Calculated properties

compound  space group  system  method  result
Ru$_{2}$NiAl$_{3}$  P4/mmm  uniaxial [001] strain of +1.6%  LAK  mean density of states in a window of roughly ±0.2 eV centred on E$_{F}$ 0.494 states/eV per atom
Bi$_{2}$SO$_{5}$  Cm  5 GPa  r²SCAN  V/N 13.2 A^3/atom
Fe$_{2}$Sn  P6$_{3}$/mmc  -  BEEF-vdW  theoretical band-gap energy 0.00 eV
ZrSn3S8  Cm  -  HSE06+D3(BJ)  theoretical band-gap energy 1.10 eV